Calculated properties

Calculations on Ge substituting for As (Ge(As)) (6-fold site) in BaAs2O6 (space group C2/c, no. 15) (sublattice concentration 1/8) with GGA-PBEsol (remark: doubtful) yield a substitution energy of 0.6 eV. Calculations on Au substituting for Hg in Cd2Hg2SeTe3 (space group Pmm2) (1 in 8) with HSE (remark: doubtful: it includes the strain energy of another functional's geometry) yield a substitution energy of 1.1 eV. With r²SCAN, we obtain for Li substituting for Cu (Li(Cu)) in ZrCuGaGe (space group P4/nmm, no. 129) (sublattice concentration 1/8) a substitution energy of -0.1 eV. Calculations on Zn substituting for Ga (Zn(Ga)) (site 1 of 3) in ordered In0.25Ga0.75Te (space group P63mc, no. 186) (sublattice concentration 1/18) with rVV10 yield a substitution energy of 0.2 eV. Calculations on Ga substituting for Zn (Ga(Zn)) (site 3 of 3) in CdZn5Te6 (space group P-4m2, no. 115) (sublattice concentration 1/10) with r²SCAN (remark: doubtful) yield a substitution energy of 1.3 eV. Calculations on In substituting for Tl (next to 2 At and 4 Br) in Tl4Br3At (space group Cmmm) (1 in 16) with r²SCAN yield a substitution energy of 0.5 eV. With DFT-LDA, we obtain for Al substituting for Fe (Al(Fe)) in perovskite SrFeO3 (sublattice concentration 1/8) (remark: doubtful: it includes the strain energy of another functional's geometry) a substitution energy of -4.0 eV. With r2SCAN-L, we obtain for Pt substituting for Au (Pt(Au)) (site 1 of 3) in AuSnSb (space group R3, no. 146) (sublattice concentration 1/12) (remark: doubtful: it includes the strain energy of another functional's geometry) a substitution energy of -0.8 eV. Calculations on Zn substituting for Al (Zn(Al)) in Ti4Al3 (space group Cmmm, no. 65) (sublattice concentration 1/12) with HSE yield a substitution energy of 0.4 eV. Calculations on As substituting for Ir (As(Ir)) in VIr3 (space group Pm-3m, no. 221) (sublattice concentration 1/24) with GGA-PBEsol yield a substitution energy of 1.4 eV. With MACE-MPA-0 (machine-learned potential), we obtain for V substituting for Nb in Nb3Te4 (space group P63/m) (1 in 12) a substitution energy of 0.6 eV. With r²SCAN, we obtain for Al substituting for Ni in TaNi4Cu (space group F-43m) (1 in 16) a substitution energy of -0.6 eV. Calculations on Cd substituting for Ga (5-fold site) in CaNiGa6 (space group P4/mmm) (1 in 24) with GGA-PBEsol yield a substitution energy of 0.6 eV. Calculations on N substituting for O (N(O)) (site 2 of 5) in TaTi5O12 (space group C2/m, no. 12) (sublattice concentration 1/24) with r²SCAN yield a substitution energy of 3.0 eV. With r2SCAN-L, we obtain for Te substituting for As (Te(As)) (next to 4 In) in In5Ga2P5As2 (space group Imm2, no. 44) (sublattice concentration 1/4) (remark: doubtful: it includes the strain energy of another functional's geometry) a substitution energy of 0.9 eV. With GGA-PBEsol, we obtain for Sb substituting for Te (Sb(Te)) (5-fold site) in FeCr2Te4 (space group C2/m, no. 12) (sublattice concentration 1/16) a substitution energy of 0.3 eV.